Computed values

Within r2SCAN on r2SCAN+rVV10 geometries, the adsorbed product of the step O-H* + VOCl3 → O-VOCl2* + HCl on hydroxylated (0001) surface of α-Al2O3 with a bridging OH density of 15.3 nm⁻² (coverage 0.73 per nm²) (remark: the product may have lower forms) is found to have a shift of the vacuum level by the adsorbate (relative to the adsorbate-free surface) of 1.34 eV.
Within ωB97X-D3(BJ), the reactant-complex minimum on the gas-phase potential energy surface for the silylation ReCl5 + SiHCl3 → Re(SiCl3)Cl4 + HCl (triplet) is found to have a Re-Cl distance (bond that the reaction breaks) of 2.30 Å, a Re-Cl Mayer bond order (bond that the reaction breaks) of 1.02, a H-Si distance (bond that the reaction breaks) of 1.46 Å, a H-Si Mayer bond order (bond that the reaction breaks) of 0.94, a Re-Si distance (bond that the reaction forms) of 4.81 Å and a Re-Si Mayer bond order (bond that the reaction forms) of 0.00.